Computed values

reaction CH3* → CH2* + H* on Si-terminated PtSi(011) (axes b < a < c) precovered with 3.8 CH3 per nm², surface cell area 1.58 nm² by RPBE//rev-vdW-DF2 (remark: not checked against measurements) -> reaction energy with each species adsorbed separately 0.88 eV
N2O(ads) → N2(ads) + O(ads) on MeCp-covered Rh(111) (1.9 MeCp/nm²), surface cell area 1.57 nm² by optB88-vdW//rev-vdW-DF2 (remark: not checked against measurements) -> reaction energy with each species adsorbed separately -2.33 eV
the reaction CH3CH2I* → C2H5* + I* on Ru(0001) precovered with 0.6 cymene per nm², 1.59 nm² cell, cymene: p-cymene by RPBE//rev-vdW-DF2 (remark: not checked against measurements) -> reaction energy with each species adsorbed separately -1.27 eV
diamond(100)-(2×1) with H on both atoms of every dimer, one each, etch step (*C)2(*CH)CH + Cl(g) → (*C)2(*CH)C• + HCl(g) (Cl• taking H), 1.01 nm² surface cell by rev-vdW-DF2//r2SCAN+rVV10 (remark: not checked against measurements; without the halogen atom's spin-orbit coupling) -> energy of the separated products relative to the separated reactants 0.04 eV
the reaction Cu(P(CH3)3)(acac)* → Cu(CH3C(O)CHC(CH2)O)(P(CH3)3)* + H* on Al/Cu-terminated η2-CuAl(001) (axes b < c < a), acac: acetylacetonate by RPBE//rev-vdW-DF2 (remark: this method puts whole depositions too far uphill; a bond is so stretched that an adsorbate may be little more than its pieces) -> reaction energy with each species adsorbed separately -0.48 eV
clean α-quartz SiO2(0001) with its dangling bonds closed by Si-O-Si linkages, reaction SiH(NMe2)3 → SiH(NMe2)2* + NMe2* (dissociative adsorption), 1.44 nm² supercell by RPBE//r2SCAN+rVV10 (remark: not checked against measurements; another bond may react more easily; may be largely strain) -> reaction energy relative to the separated reactants 4.55 eV
non-crystalline ZrSiO4, reaction Si-O + NH3 → Si-NH2 + H-O of one molecule with one Si-O bond, at one 1.64 Å bond between the attacked Si (bonded to 4 O) and the leaving O (bonded to 1 Si and 2 Zr, at 100° and 137° to the bond), selected for its low transition state by r2SCAN on r2SCAN+rVV10 geometries (remark: the same calculation in r2SCAN+rVV10 missed its lab check on reaction energies; a learned potential made the glass; other bonds change too; the search is unsure in glasses with a metal) -> reaction energy relative to the gas-phase molecule and the pristine glass (negative = exothermic) 0.09 eV
loss of the N(CH3)2 ligand from Al(N(CH3)2)F2* to form AlF2* and N(CH3)2* on the Al-terminated (10-11) surface of Ni2Al3 by rev-vdW-DF2 (remark: this method puts whole depositions too far uphill) -> reaction energy with each species adsorbed separately 0.40 eV
the reaction CH2CHCH* + O* → CHCHCH* + OH* on Ir(100) by rev-vdW-DF2 (remark: not checked against measurements) -> reaction energy with each species adsorbed separately -0.59 eV
Si0.5Ge0.5(100)-p(2×2) buckled-dimer surface, no adsorbates, etch step (*Ge)(*GeBr)(*Si)SiBr → (*Ge)(*Si)SiBr2 + *Ge (Br moving from its neighbour; once the site has reacted with 1 Br2), 1.22 nm² surface cell by RPBE//r2SCAN+rVV10 (remark: not checked against measurements; one random arrangement of the alloy; other bonds change too) -> reaction energy (to the product, at the best site found) 2.38 eV
elementary step Ti(CH3CH(CH2)O)* ⟶ Ti* + CH3CH(CH2)O* on Si/Ti-terminated Ti5Si3(0001) by optB88-vdW//rev-vdW-DF2 (remark: this method puts whole depositions too far uphill; the program warned about an electronic state) -> reaction energy with each species adsorbed separately 0.43 eV
H-terminated Ge(111) (one H per surface Ge atom), etch step (*Ge)GeH2F → *GeH + GeHF(g) (GeHF leaving), 1.25 nm² surface cell by r2SCAN+rVV10 (remark: this method missed its lab check on desorption) -> ΔE_rxn (to separated products) 1.79 eV